First-principles data

- monoclinic Li3BiI6 (C2): r2SCAN+rVV10 shifted to the HSE06 gap refractive index at 589 nm at 7° to the c axis 2.47, refractive index (589 nm, nearly ⊥ bc plane) 2.50, refractive index along the b axis at 589 nm 2.53
- monoclinic LaGeF7 (P21/c): DFT-r2SCAN energy offset between the first and second valence bands 0.00 eV
- glaserite-type K3NaMo2O8 (P-3m1): DFT-r2SCAN mean Bader atomic volume of potassium 19.7 Å^3, mean Bader atomic volume of sodium 8.2 Å^3, mean Bader atomic volume of molybdenum 11.0 Å^3, mean Bader atomic volume of oxygen 18.5 Å^3
- tetragonal Sr2Au4InAl3 (P-4m2): DFT-r2SCAN aluminum 3p occupation number per atom 2.5, band center ε_3p − E_F of occupied Al states -2.96 eV